DFT results

DFT (PBEsol) gives RhCu2Ga (space group P4/mmm) an elastic constant C13 of 139.4 GPa, an elastic constant C33 of 260.4 GPa, an elastic constant C44 of 99.72 GPa, a Drude plasma energy (mean over directions) of 4.896 eV, a Drude plasma energy (in the basal plane) of 5.490 eV and a Drude plasma energy (along c) of 3.410 eV.
PET-MAD-S 1.6 (machine-learned potential) gives CdZn4Te4S (space group I-4) a volume of 27.6 Å³/atom.